First-principles data

We ran transition-state theory on RPBE with PBEsol's prefactor on a Bi monomer on W(211) (remark: the same calculation in r2SCAN+rVV10 missed its lab check on barriers) and found that its adatom hop rate per path along the easy diffusion direction at 25 °C is 1.5e+07 s⁻¹, its adatom hop rate per path along the easy diffusion direction at 100 °C is 1.4e+08 s⁻¹, its adatom hop rate per path along the easy diffusion direction at 250 °C is 1.8e+09 s⁻¹ and its adatom hop rate per path along the easy diffusion direction at 400 °C is 7.6e+09 s⁻¹.
When a Ti monomer on Rh(110) is calculated with transition-state theory on PBEsol (remark: the same calculation in r2SCAN+rVV10 missed its lab check on barriers; the adatom is metastable, as it's lower once it enters or rearranges the surface; only a scale, as the barrier is under 3 kT), the adatom hop rate per path along the easy diffusion direction at 100 °C is 1.1e+11 s⁻¹, the adatom hop rate per path along the easy diffusion direction at 250 °C is 2.3e+11 s⁻¹ and the adatom hop rate per path along the easy diffusion direction at 400 °C is 3.6e+11 s⁻¹.